First-principles data

Ta2WVS8 (P3m1) by PBEsol+DMFT → largest lasting moment of a d shell in the paramagnet 0.606 μB, largest instantaneous moment of a d shell 1.852 μB
RuCo2Ni2 (C2/m) by PBEsol+DMFT → largest lasting moment of a d shell in the paramagnet 0.805 μB, largest instantaneous moment of a d shell 1.636 μB, mass enhancement of the quasiparticles 2.059
SrTcO3 (C2/m), (110) surface, 10.4 Å film by PBEsol+DMFT → largest lasting moment of a d shell in the paramagnet 0.071 μB, largest instantaneous moment of a d shell 1.692 μB
ordered MgZr₀.₅Ti₀.₅, film, in (110) orientation,, approximately 8 Å thick by PBEsol+DMFT → largest lasting moment of a d shell in the paramagnet 0.595 μB, largest instantaneous moment of a d shell 1.811 μB, mass enhancement of the quasiparticles 1.205
MnCoSb (Fm-3m), Ge substituting for Sb (site 1 of 2), 1 in 8 by PBEsol+DMFT → largest lasting moment of a d shell in the paramagnet 3.634 μB, largest instantaneous moment of a d shell 3.761 μB
Ti₂VSe₆ (C2/m), two-dimensional crystal, 2L by PBEsol+DMFT → largest lasting moment of a d shell in the paramagnet 1.086 μB, largest instantaneous moment of a d shell 2.031 μB, mass enhancement of the quasiparticles 1.789
Co₂NiAg (P4mm), (110) surface, thickness t = 5.5 Å by PBEsol+DMFT → largest lasting moment of a d shell in the paramagnet 1.538 μB, largest instantaneous moment of a d shell 1.841 μB, mass enhancement of the quasiparticles 3.866
FeAlSi (I4mm), Fe_Al⁰ defect, 27-site supercell by PBEsol+DMFT → largest lasting moment of a d shell in the paramagnet 1.660 μB, largest instantaneous moment of a d shell 2.117 μB
Mn2CoAl (F-43m) by PBEsol+DMFT → largest lasting moment of a d shell in the paramagnet 3.165 μB, largest instantaneous moment of a d shell 3.419 μB
SrCo₂GeN (Cmcm), V_Co⁰ defect, 30-site supercell by PBEsol+DMFT → largest lasting moment of a d shell in the paramagnet 0.495 μB, largest instantaneous moment of a d shell 1.531 μB
CrMoCN (P3̄m1) by PBEsol+DMFT → largest lasting moment of a d shell in the paramagnet 0.123 μB, largest instantaneous moment of a d shell 1.875 μB, mass enhancement of the quasiparticles 1.165
Fe₃Al₄ (I4/mmm), Zn_Fe defect (9-fold site), 1 of 15 replaced by PBEsol+DMFT → largest lasting moment of a d shell in the paramagnet 1.171 μB, largest instantaneous moment of a d shell 1.996 μB
Ta₃V (Fm3̄m), (110) surface, thickness t = 6.8 Å by PBEsol+DMFT → largest lasting moment of a d shell in the paramagnet 0.670 μB, largest instantaneous moment of a d shell 2.062 μB, mass enhancement of the quasiparticles 1.200
Pt2NiZn (I4/mmm) by PBEsol+DMFT → largest lasting moment of a d shell in the paramagnet 0.492 μB, largest instantaneous moment of a d shell 1.039 μB
HfW₂TiO₈ (Imm2), N_O defect (site 1 of 4), 12.5% N doping by PBEsol+DMFT → largest lasting moment of a d shell in the paramagnet 0.108 μB, largest instantaneous moment of a d shell 1.214 μB
NbGeAs (P4/nmm) by PBEsol+DMFT → largest lasting moment of a d shell in the paramagnet 0.031 μB, largest instantaneous moment of a d shell 1.710 μB, mass enhancement of the quasiparticles 1.062
FeGe2 (I4/mcm) by PBEsol+DMFT → largest lasting moment of a d shell in the paramagnet 0.915 μB, largest instantaneous moment of a d shell 1.891 μB, mass enhancement of the quasiparticles 2.558
HfNb₂TiO₈ (C2), V_O⁰ defect (next to 1 Hf and 2 Nb), 36-site supercell by PBEsol+DMFT → largest lasting moment of a d shell in the paramagnet 0.942 μB, largest instantaneous moment of a d shell 1.487 μB
MnPd₄ (I4/m) by PBEsol+DMFT (remark: not the ground state) → largest lasting moment of a d shell in the paramagnet 4.148 μB, largest instantaneous moment of a d shell 4.219 μB
W6IrCo (Pm-3), neutral Co-on-Ir antisite, 32-atom cell by PBEsol+DMFT → largest lasting moment of a d shell in the paramagnet 0.567 μB, largest instantaneous moment of a d shell 1.554 μB
MoSTe (P3m1) by PBEsol+DMFT → largest lasting moment of a d shell in the paramagnet 0.076 μB, largest instantaneous moment of a d shell 1.770 μB
MgVO₃ (Cmcm) by PBEsol+DMFT → largest lasting moment of a d shell in the paramagnet 1.013 μB, largest instantaneous moment of a d shell 1.586 μB
PtPdAgGa (P4mm), Zn_Pt defect, 25% Zn doping by PBEsol+DMFT → largest lasting moment of a d shell in the paramagnet 0.016 μB, largest instantaneous moment of a d shell 0.676 μB
ScRhGe (Pnma) by PBEsol+DMFT → largest lasting moment of a d shell in the paramagnet 0.043 μB, largest instantaneous moment of a d shell 1.193 μB
MnRhPtAl (F4̄3m), (110) surface, thickness t = 6.4 Å by PBEsol+DMFT → largest lasting moment of a d shell in the paramagnet 4.094 μB, largest instantaneous moment of a d shell 4.176 μB
AgCrTiS₄ (P2/m), Ni_Cr defect, 1 of 4 replaced by PBEsol+DMFT → largest lasting moment of a d shell in the paramagnet 3.035 μB, largest instantaneous moment of a d shell 3.273 μB
YLuCu4O8 (I-4) by PBEsol+DMFT → largest lasting moment of a d shell in the paramagnet 0.328 μB, largest instantaneous moment of a d shell 0.863 μB, mass enhancement of the quasiparticles 2.108
NbV₄Mn₅ (P4/mmm) by PBEsol+DMFT → largest lasting moment of a d shell in the paramagnet 0.130 μB, largest instantaneous moment of a d shell 1.881 μB, mass enhancement of the quasiparticles 1.252
CoPdSb2 (P-3m1), (10-10) surface, 6.8 Å film by PBEsol+DMFT → largest lasting moment of a d shell in the paramagnet 0.255 μB, largest instantaneous moment of a d shell 1.404 μB, mass enhancement of the quasiparticles 1.258
Ti₃CoPd₂ (P4/mmm) by PBEsol+DMFT → largest lasting moment of a d shell in the paramagnet 0.335 μB, largest instantaneous moment of a d shell 1.686 μB
RbVSe₂ (Fddd), v_V⁰ defect (site 1 of 2), 32-site supercell by PBEsol+DMFT → largest lasting moment of a d shell in the paramagnet 1.055 μB, largest instantaneous moment of a d shell 1.996 μB
Ti₂Mo₂S₇Te (P3m1), V_S⁰ defect (site 4 of 7), 36-site supercell by PBEsol+DMFT → largest lasting moment of a d shell in the paramagnet 0.304 μB, largest instantaneous moment of a d shell 1.780 μB